Compound	Case	Functional	Remark	0 K thermochemical threshold energy [eV]
gas-phase ion-pair dissociation e⁻ + ScI2 → ScI⁺ + I⁻ + e⁻	-	PBE0-D3(BJ)//ωB97X-D3(BJ)	not checked against measurements	7.09
gas-phase dissociative ionization e⁻ + SeMe2 → SeMe⁺ + CH3 + 2 e⁻	-	B2GP-PLYP-D3(BJ)//ωB97X-D3(BJ)	not checked against measurements	11.36
gas-phase dissociative ionization e⁻ + PMe2(iPr) → PMe2 + iPr⁺ + 2 e⁻	-	CCSD(T)//ωB97X-D3(BJ)	not checked against measurements	10.37
gas-phase ion-pair dissociation e⁻ + InHI → InI⁺ + H⁻ + e⁻	-	PBE0-D3(BJ)//ωB97X-D3(BJ)	not checked against measurements	8.99
gas-phase dissociative ionization e⁻ + CF3CH=CF2 → CF3CCF2⁺ (rearranged) + H + 2 e⁻	parent molecule: 1,1,3,3,3-pentafluoropropene	B2GP-PLYP-D3(BJ)//ωB97X-D3(BJ)	this method's mean absolute error is over its lab check's limit	12.70
gas-phase dissociative ionization e⁻ + PCl2(OEt) → PCl2⁺ + OEt + 2 e⁻	-	B2GP-PLYP-D3(BJ)//ωB97X-D3(BJ)	not checked against measurements; a structure keeps a stray imaginary mode	12.33
gas-phase ion-pair formation e⁻ + SiMe3(SMe) → SiMe3⁺ + SMe⁻ + e⁻	-	B2GP-PLYP-D3(BJ)//ωB97X-D3(BJ)	not checked against measurements	8.25
the gas-phase dissociative ionization e⁻ + NbH2 → NbH + H⁺ + 2 e⁻	-	B2GP-PLYP-D3(BJ)//ωB97X-D3(BJ)	not checked against measurements	16.23
ionizing collision of an electron with a free SbCl2 molecule producing SbCl + Cl⁺ + 2e	-	PBE0-D3(BJ)//ωB97X-D3(BJ)	not checked against measurements	16.22
the gas-phase dissociative electron attachment e⁻ + SiF3(OiPr) → SiF2(OiPr)⁻ + F	-	CCSD(T)//ωB97X-D3(BJ)	not checked against measurements	5.04
gas-phase ion-pair formation e⁻ + Mo(MeCp)(CO)(NO) → Mo(MeCp)(NO)⁻ + CO⁺ + e⁻	-	ωB97M-V//ωB97X-D3(BJ)	not checked against measurements; the double hybrid and the other functionals disagree	14.89
the gas-phase dissociative ionization e⁻ + InMe2(SH) → InMe(SH) + CH3⁺ + 2 e⁻	-	r²SCAN-D4//ωB97X-D3(BJ)	not checked against measurements	12.54